DFT results

1. MgMnTeO6 (P312): DFT-PBEsol (remark: not the ground state) net magnetization 0.3 μB/atom
2. NiAu2 (I4/mmm): DFT-r2SCAN computed bandgap 0.0 eV